First-principles data

- tetragonal SrY2F8 (P4/mmm): HSE06 calculated electronic band gap 8.98 eV
- hexagonal thallium(I) orthoborate (Tl3BO3) (P6_3/m): HSE06 calculated electronic band gap 2.10 eV
- tetragonal Zr10MoBi5 (I422): r²SCAN calculated electronic band gap 0.00 eV
- tetragonal Hf3Pt4Bi4 (I-42m): r²SCAN calculated electronic band gap 0.35 eV
- β-disodium manganese diphosphate: HSE06 calculated electronic band gap 4.80 eV
- triclinic CsPb2MnBr8 (P-1): HSE06 calculated electronic band gap 0.00 eV
- monoclinic C16H21NO2 (P2_1): HSE06 calculated electronic band gap 4.88 eV
- triclinic C10H18O4 (P-1): r2SCAN+rVV10 calculated electronic band gap 3.56 eV
- monoclinic Rb2PbCoF6 (C2/m): HSE06 calculated electronic band gap 5.04 eV
- tetragonal Mg2Sb (P4/nmm): HSE06 calculated electronic band gap 0.00 eV
- Nd2HfS5 (Pnma): HSE06 (remark: 4f levels left out) calculated electronic band gap 1.81 eV
- cubic TiCu2Au (Fm-3m): r²SCAN calculated electronic band gap 0.00 eV